First-principles data

InSb:Si (F-43m, N_Si = 9.0×10²⁰ cm⁻³, 6.25% of Sb sites), neutral dopant repeated periodically, cell clamped at the dopant-free r2SCAN+rVV10 lattice, SO coupling ignored by TASK on r2SCAN geometries (remark: the same calculation in HSE06 missed its lab check) → computed bandgap shift of the undoped host with the same number of holes and a uniform compensating background 0.007 eV, increase in the optical gap ΔE_g,opt (undoped host, equal hole density in jellium) 0.629 eV, conductivity effective mass of the undoped host with an equal hole concentration in jellium 0.390 m_e, ħω_p (unscreened, undoped host with jellium background, equal hole density) 1.79 eV
hexagonal 2H-WSe2 (P63/mmc) with Se sites 1% occupied by P (3.2×10²⁰ dopants/cm³), layered bulk crystal, periodic neutral dopants, pristine r2SCAN+rVV10 cell, no SOC by TASK on r2SCAN+rVV10 geometries (remark: the same calculation in HSE06 missed its lab check) → computed bandgap shift of the undoped host with the same number of holes and a uniform compensating background 0.002 eV
GaP (F-43m) with Cd on 1.56% of the Ga sites (3.9×10²⁰ cm⁻³), periodic array of neutral dopants, at the undoped r2SCAN lattice, no spin-orbit coupling by r2SCAN (remark: the same calculation in HSE06 missed its lab check) → computed bandgap shift of the undoped host with the same number of holes and a uniform compensating background 0.012 eV, conductivity effective mass of the undoped host with an equal hole concentration in jellium 0.441 m_e, ħω_p (unscreened, undoped host with jellium background, equal hole density) 1.10 eV
lanthanum-doped c-SrTiO3 (Pm-3m) (La on 12.5% of Sr sites, 2.1×10²¹ La atoms per cm³), periodic neutral impurities, r2SCAN lattice of the undoped host, spin-orbit coupling neglected by HSE06 on r2SCAN geometries (remark: this method missed its lab check; forms that distort the whole host were lower) → computed carrier-induced bandgap shift at matched electron density (undoped host, uniform neutralising background) 0.125 eV, electron effective mass from the plasma frequency (undoped host in jellium, same n) 0.715 m_e, bare plasma energy of the jellium-doped host at the same electron density 2.01 eV